DFT results

When CdHg2Te2Se in Cmc21, #36 is calculated with PBE0-1/3, the calculated band gap is 1.6 eV.
We ran HSE06 on Ga3AlN2P2 in P3m1, #156 and found that its density of states within about 0.2 eV of the Fermi level is 0.042 states/eV per atom.
We ran PET-MAD-S 1.6 (machine-learned potential) on GaAl2N3 in Immm (-2.4% uniaxial strain along [010]) and found that its mean lattice thermal conductivity at 300 K is 21.43 W/(m K) and its mean lattice thermal conductivity at 300 K with a single isotope of each element is 21.62 W/(m K).
We ran r2SCAN on Zr3MoRh2 in P4/mmm, #123 and found that its resistivity times mean free path, ρλ (along c) is 17.99 10⁻¹⁶ Ω m².